We ran scalar-relativistic MP2 on an isolated neutral Y–Ir atom pair (lowest-lying state found, central collision (b = 0), energy in the centre-of-mass frame) (remark: not checked against measurements; lacks spin-orbit coupling, which matters here) and found that its minimum internuclear distance at a collision energy of 30 eV is 1.379 Å and its minimum internuclear distance at a collision energy of 100 eV is 1.163 Å.
We ran B3LYP-D4/C-PCM on the aqueous cleavage of the Si-N bond of Si(NH2)2-NH in the ring Si(NH2)2NH(SiH2NH) (a cluster model of silicon nitride) by F⁻ (3 further explicit waters, etchant at 1 mol/L, associative path) (remark: this method missed its lab check; ωB97M-V's Si-N barriers are far below those from measured etch rates) and found that its ΔG at 25 °C from the lower to the upper of the two points defining the ωB97M-V barrier is 63.2 kJ/mol.
We ran DFT-r2SCAN on interstitial H in amorphous InGaZnO4 (168-atom sample no. 8) (remark: a learned potential made the glass; not checked against measurements; the RPA puts such levels lower in energy; the trap may ionise in a larger cell) and found that its trap depth below E<sub>C</sub> of the (+1/-1) level, with the energetically preferred site taken for each charge is -0.83 eV.
We ran ωB97M-V//ωB97X-D3(BJ) on gaseous GaMeI (name: iodo(methyl)gallium) and found that its cation relaxation energy (E<sub>relaxed</sub> − E<sub>neutral</sub> geometry) is -1.08 eV and its energy of the relaxed anion relative to the anion at the neutral geometry is -0.60 eV.
We ran DFT-r2SCAN on P<sub>Si</sub>–O<sub>i</sub> in 4H-SiC (P6<sub>3</sub>mc, no. 186) (4H structure, charge state +1, at the silicon site coordinated by 4 C at 1.88 to 1.89 Å and the carbon site coordinated by 4 Si at 1.88 to 1.90 Å) and found that its net atomic charge from Bader analysis for one Si atom 3.5 Å from the center of the defect is 2.72 e, its net atomic charge from Bader analysis for one C atom 3.6 Å from the center of the defect is -2.75 e, its net atomic charge from Bader analysis for one C atom 3.7 Å from the center of the defect is -2.69 e, its net atomic charge from Bader analysis for one Si atom 3.9 Å from the center of the defect is 2.73 e and its net atomic charge from Bader analysis for one Si atom 4.2 Å from the center of the defect is 2.72 e.
When RhCl(PF3)2(ads) → Rh(PF3)2(ads) + Cl(ads) on Rh(111) at a Cl precoverage of 2.5 nm⁻² (1.57 nm² cell) is calculated with rev-vdW-DF2 (remark: this method missed its lab check on clean surfaces' barriers; it may split as it lands), the energy barrier for the surface reaction from the adsorbed initial state is 0.10 eV.
When an N atom (in C6H20HfN3O3Zr; bonded to 2 C and Hf; accepting an H bond from O; one of 3 alike) of the adsorbed product of the step Zr-O-H* + Hf(NMe2)4 → Zr-O-Hf(NMe2)3* + HNMe2 (earlier: ZrCl4 binds at O-H and loses Cl as HCl, then H2O replaces the grafted group's Cl with OH, releasing HCl (three times)) on (101) face of alpha-cristobalite SiO<sub>2</sub> carrying 4.9 hydroxyls per square nanometre as single silanols (coverage = 0.61/nm2) is calculated with HSE06 ΔSCF on r2SCAN+rVV10 geometries (remark: its lab check passed, but had no case like this; the product may have lower forms), the N 1s XPS peak position on a binding-energy scale zeroed at the adsorbate-free surface's vacuum level and calibrated with one measured line is 403.06 eV.
We ran rev-vdW-DF2 on decomposition of adsorbed Si(CH<sub>3</sub>)<sub>2</sub>(OH) to adsorbed Si(CH<sub>3</sub>)(OH) and adsorbed CH<sub>3</sub> on the Ru(0001) surface and found that its C-Si bond length in the transition state (breaking bond) is 2.23 Å, its modulus of the imaginary harmonic frequency of the transition structure on a rigid slab is 166 1/cm, its net charge on the adsorbate at the saddle point (Bader partitioning) is 0.17 e and its ZPE correction to E<sub>a</sub>,fwd is -0.02 eV.
When the reaction N-SiH2I* + H → N-SiH2* + HI (ligand's removal by a hydrogen atom; following N-H* + SiH2I2 → N-SiH2I* + HI; the grafted Si is bonded to one NH of the surface) on β-Si3N4(0001) with 6.0 NH2 and 6.0 NH per nm² (1.50 nm² cell) is calculated with RPBE//r2SCAN+rVV10 (remark: not checked against measurements; the saddle may be that of another motion), the energy barrier relative to the adsorbed reactants is -0.14 eV, the transition-state energy relative to the separated reactants is -0.02 eV, the reverse activation energy relative to the adsorbed products is -0.02 eV and the overall energy barrier including desorption (largest rise from any state to a subsequent one) is 0.12 eV.
We ran CCSD(T)//ωB97X-D3(BJ) on gaseous PtMe3(OH) (name: hydroxotrimethylplatinum) (remark: not checked against measurements) and found that its ionisation energy (vertical) is 8.90 eV, its IE_ad (rearranged cation structure) is 7.95 eV, its vertical electron affinity (VEA) is 0.37 eV, its electron affinity (adiabatic, anion in loosely held pieces) is 1.75 eV and its anion VDE (anion is a weakly bound complex of fragments) is 2.95 eV.
We ran r2SCAN+rVV10 on one Al adatom on freestanding monolayer h-BN with a ring vacancy of six atoms whose 6 edge atoms each bear one H (transition state for permeation through the layer) and found that its d<sub>⊥</sub> from the sheet mid-plane is 0.71 Å, its net Bader charge of Al is 0.77 e, its local magnetic moment on the Al atom from Hirshfeld partitioning is 0.34 μB, its total magnetization is 1 μB, its d<sub>min</sub>(Al–H) is 1.89 Å and its d<sub>min</sub>(Al–B) is 2.24 Å.
When TlPt<sub>5</sub>P (P4/mmm, no. 123) (DFT-r2SCAN optimised crystal structure) is calculated with LAK, the ρ₀λ product along a (constant mean free path approximation) is 30.1 ×10⁻¹⁶ Ω m², the ρ₀λ product along c (constant mean free path approximation) is 21.1 ×10⁻¹⁶ Ω m² and the resistivity-mean free path product ρλ in the constant-λ approximation (from the orientationally averaged conductivity) is 26.3 ×10⁻¹⁶ Ω m².
We ran CCSD(T)//ωB97X-D3(BJ) on the reaction YBr<sub>2</sub>(NH<sub>2</sub>)(g) + e⁻ → YBr<sub>2</sub>(g) + NH<sub>2</sub>⁺(g) + 2e⁻ (remark: not checked against measurements) and found that its thermochemical threshold E<sub>th</sub>(0 K) is 15.50 eV.
We ran RPBE//rev-vdW-DF2 on the reaction BHF2* → BHF* + F* on Ir(211) (remark: not checked against measurements) and found that its ΔE<sub>r</sub> (each adsorbed species calculated separately) is 0.26 eV.
When O<sub>i</sub>–O<sub>i</sub> in α-Al<sub>2</sub>O<sub>3</sub> (charge +1, spin 1/2, about C1 symmetry, nucleus: Al with 6 O at 1.77 to 2.16 Å, 2.85 Å from the atom with the most spin) is calculated with DD-PBE0 on HSE06 geometries (remark: the isotropic part lacks core polarization), the ²⁷Al isotropic hyperfine coupling constant is -5.79 MHz and the ²⁷Al anisotropic hyperfine constant b (A∥ = a + 2b) is 0.99 MHz.
When the dissociative (e,2e) reaction of gas-phase ReI<sub>3</sub> leading to neutral ReI<sub>2</sub> and the I⁺ ion is calculated with B2GP-PLYP-D3(BJ)//ωB97X-D3(BJ) (remark: not checked against measurements; includes a large, rough spin-orbit shift), the thermochemical threshold E<sub>th</sub>(0 K) is 12.64 eV.
We ran transition-state theory on optB88-vdW//r2SCAN+rVV10 (no better than guessing on published processes) on the initial uptake of MoCl5 after the inhibitor hexafluoroacetylacetone (enol) (100 Pa; a layer with a one-molecule gap in each cell wherever it stays) on bare TiN(100) against amorphous SiO<sub>2</sub> terminated by 4.1 OH per nm² (precursor partial pressure 10 Pa) (remark: r2SCAN+rVV10 missed its lab check on sticking probabilities; first steps on ideal surfaces, not a film's selectivity; one patch of a glass that a learned potential made; the slab has a lower form; this approach missed its lab check on selectivity; uptake on SiO2 may be too low; uptake on TiN(100) may be too high) and found that its log10 of the uptake rate on TiN(100) over that on SiO<sub>2</sub> at 250 °C is 0.0, its log10 of the uptake rate on TiN(100) over that on SiO<sub>2</sub> at 400 °C is 0.4 and its log10 of the uptake rate on TiN(100) over that on SiO<sub>2</sub> at 550 °C is 1.0.
When loss of one Br atom from adsorbed Al(CH<sub>3</sub>)<sub>2</sub>BrCl to the surface, forming Al(CH<sub>3</sub>)<sub>2</sub>Cl* and Br*, on Al-terminated Al<sub>3</sub>Ti(110) is calculated with rev-vdW-DF2 (remark: this method missed its lab check), the energy barrier for the surface reaction from the adsorbed initial state is 0.49 eV.
When an O atom (bonded to 3 In; 3.97 Å from the defect) at an O vacancy holding one H (charge -1; as H on metal; the missing O was bonded to 1 In, 1 Ga and 2 Zn; nearest metals In at 1.8 Å, Zn at 2.0 Å, Zn at 2.3 Å, Ga at 2.7 Å and Ga at 3.5 Å) in a-In–Ga–Zn–O with cation ratio In:Ga:Zn = 2:1:1 is calculated with DFT-r2SCAN (remark: such values missed their lab check; a learned potential made the glass; it may ionize in a larger cell; metals trap two of the electrons, and in HSE06 such forms are almost never as stable as charge +1), the ¹⁷O quadrupolar coupling constant C_Q is 4.90 MHz and the asymmetry parameter of the nuclear quadrupole interaction is 0.49.
We ran DFT-r2SCAN on ZrLiSe<sub>2</sub> (P-3m1, no. 164) (DFT-r2SCAN optimised crystal structure) (remark: the lattice has imaginary phonons at 295 K in one or more functionals) and found that its average Fermi velocity is 5.80 ×10⁵ m/s.
When an O atom (bonded to 2 In and 2 Zn; to 1 In and 3 Zn without the defect; 3.04 Å from the defect) at an O vacancy holding one H (charge +1; as H on metal; the missing O was bonded to 1 In and 2 Zn; nearest metals Zn at 2.0 Å, Zn at 2.2 Å, In at 2.5 Å, Zn at 3.0 Å and In at 3.1 Å) in a-In–Ga–Zn–O with cation ratio In:Ga:Zn = 2:1:3 is calculated with HSE06 on r2SCAN geometries (remark: such values missed their lab check; a learned potential made the glass), the ¹⁷O quadrupolar coupling constant C_Q is -1.63 MHz.
We ran HSE06 ΔSCF on r2SCAN+rVV10 geometries on a Cl atom (bonded to Si; Cl-Si 2.08 Å) of intact adsorbed SiH2Cl2 on NH<sub>2</sub>/H-terminated Si(100)-(2×1) (one of each per dimer, all NH<sub>2</sub> on the same side of the dimer row) (coverage = 0.85/nm2) (remark: its lab check passed, but had no case like this; at best metastable, as a reacted form is lower) and found that its Cl 2p3/2 XPS peak position on a binding-energy scale zeroed at the adsorbate-free surface's vacuum level and calibrated with one measured line is 203.80 eV.
We ran RPBE ΔSCF on r2SCAN+rVV10 geometries on a Sb atom (bonded to 3 Cu of the surface) of reacted SbCl3 (split into Sb (on Cu) and 3 × Cl (on Cu)) on bare Cu(111) (coverage 1.14 per nm²) (remark: its lab check passed, but had no case like this; its calibration, in a metal, may not carry over; other products may be lower) and found that its binding energy of the Sb 3d5/2 photoemission line (zero at the Fermi level, calibrated using one measured line) is 527.10 eV.
When Si/Sn co-substituted Pca2₁ HfO<sub>2</sub> (Si on 3.12% of cation sites, Sn on 3.12% of cation sites) (zero stress, one Hf<sub>30</sub>SiSnO<sub>64</sub> special quasirandom structure (SQS)) is calculated with DFT (LDA) (remark: not checked against measurements), the ε<sub>∞</sub> (mean) is 5.11.
We ran LAK on interstitial O in a W(001)/orthorhombic Hf<sub>0.5</sub>Zr<sub>0.5</sub>O<sub>2</sub>/W(001) stack (at a depth of 2.9 Å into the electrode from interface 1, 7.5×10¹³ cm⁻²) (remark: one site in one model) and found that its net atomic charge of O from Bader analysis is -1.36 e.
We ran DFT-HSE06 on C<sub>Al</sub> in wurtzite AlN (P6<sub>3</sub>mc, no. 186) (charge +2, spin 1/2, about Cs symmetry, nucleus: Al with 4 N at 1.87 to 1.90 Å, 1.9 Å from the atom with the most spin) and found that its quadrupole coupling constant C<sub>Q</sub>(²⁷Al) is 5.43 MHz, its nuclear quadrupole coupling asymmetry η is 0.25, its integrated spin magnetization in the atom's Voronoi volume is 0.003 electrons, its local s-channel spin population (PAW-sphere projection) is -0.003 electrons, its spin-up minus spin-down p occupation in the atom's PAW sphere is -0.005 electrons and its d-projected spin magnetization within the atom's PAW sphere is 0.004 electrons.
When Hf(NMe2)4 adsorbed on hydroxylated rutile SnO2(110), with 4.7 terminal OH and 4.7 bridging OH per nm² (coverage 0.78 per nm², reacted: HfC8H25N4 (with H from the surface, on O)) is calculated with RPBE-D3//r2SCAN+rVV10 (remark: not checked against measurements; depends on the slab's thickness; other products may be lower), the reactive chemisorption energy, gas-phase reference (negative = exothermic) is -2.25 eV.
When a Ga atom (bonded to 5 O; 3.73 Å from the defect) at interstitial H (charge -1; as H on metal; nearest metals Ga at 1.6 Å, Ga at 2.3 Å, Ga at 2.6 Å, Ga at 2.7 Å and Ga at 3.1 Å) in amorphous Ga2O3 is calculated with DFT-r2SCAN (remark: not checked against measurements; a learned potential made the glass; usually not the lowest form at this charge; includes a lasting rearrangement of the glass; without the cell's charged background, about 0.2 eV higher per unit of positive charge; with the core hole its sign may differ), the Ga 1s binding energy shift in the initial-state approximation, relative to the Ga mean in the pristine film is -0.06 eV and the initial-state gallium 1s core-electron binding energy minus that of the same atom without the defect is -0.04 eV.
When the elementary step CH<sub>3</sub>CH<sub>2</sub>CH<sub>3</sub>* → CH<sub>3</sub>CH<sub>2</sub>CH<sub>2</sub>* + H* on the Si-terminated (011) surface of IrSi (axes b < a < c) is calculated with harmonic transition-state theory on optB88-vdW//rev-vdW-DF2 (remark: the same calculation in rev-vdW-DF2 missed its lab check on barriers), the log10 k<sub>fwd</sub> (s⁻¹) at 200 °C is 0.0, the log10 k<sub>fwd</sub> (s⁻¹) at 300 °C is 2.0, the log10 k<sub>fwd</sub> (s⁻¹) at 400 °C is 3.4, the common logarithm of the rate constant of the back reaction in s⁻¹ per site, at 300 °C and unit coverages is 0.0 and the log10 of the reaction probability per incident gas molecule at 300 °C is -9.6.
When a Ga atom (bonded to 4 O; 3.64 Å from the defect) at interstitial H (charge +1; as a hydroxyl; nearest metals In at 2.5 Å, Zn at 2.5 Å, In at 2.7 Å, In at 2.7 Å and Zn at 2.7 Å) in a-In–Ga–Zn–O with cation ratio In:Ga:Zn = 1:1:2 is calculated with DFT-r2SCAN (remark: such values missed their lab check; a learned potential made the glass), the gallium-71 quadrupolar coupling C_Q is 17.8 MHz and the asymmetry parameter of the nuclear quadrupole interaction is 0.62.
When wurtzite Ga0.75Sc0.25N with Lu on 4.17% of the cation sites (stress-free, one quasi-random Ga34Sc12Lu2N48 cell, single domain) is calculated with DFT-PBEsol (remark: not checked against measurements), the elastic modulus C11 is 276 GPa, the elastic modulus C12 is 135 GPa, the elastic modulus C13 is 117 GPa, the elastic modulus C33 is 236 GPa and the elastic modulus C44 is 73 GPa.
We ran LAK on HgHf<sub>2</sub> (I4/mmm, no. 139) (DFT-r2SCAN optimised crystal structure) (remark: the lattice has imaginary phonons at 295 K in one or more functionals) and found that its ballistic-limit conductance per cross-sectional area, current crossing the (001) plane is 0.308 ×10¹⁵ S/m², its ballistic-limit conductance per cross-sectional area, current crossing the (100) plane is 0.504 ×10¹⁵ S/m², its ballistic-limit conductance per cross-sectional area, current crossing the (110) plane is 0.558 ×10¹⁵ S/m², its ballistic-limit conductance per cross-sectional area, current crossing the (101) plane is 0.492 ×10¹⁵ S/m² and its ballistic-limit conductance per cross-sectional area, current crossing the (111) plane is 0.549 ×10¹⁵ S/m².